Simulation summary

According to PBEsol, CsNaSe (P-6m2, no. 187) has a reciprocal of the direction-averaged inverse hole effective mass of 0.646 mₑ, an arithmetic mean of the Voigt and Reuss shear moduli of 9.11 GPa, an E_Hill of 23.38 GPa, an elastic stiffness constant C11 of 39.16 GPa and an elastic stiffness constant C12 of 20.04 GPa.
At the r²SCAN level, RbCdIrBr4Cl2 (C2, no. 5) shows a reciprocal of the direction-averaged inverse hole effective mass of 2.366 mₑ, a maximum zone-centre vibrational frequency of the computational cell of 310.4 1/cm and a formation energy referenced to the P312 phases of RbCdIrCl6 and RbCdIrBr6 of -1.440 meV/atom.
According to r2SCAN+D3(BJ), MgSnAsSb (R3m) has a reciprocal of the direction-averaged inverse hole effective mass of 0.148 mₑ.
At the r²SCAN level, BaCdB2O5 (C2, no. 5) shows a reciprocal of the direction-averaged inverse hole effective mass of 2.587 mₑ.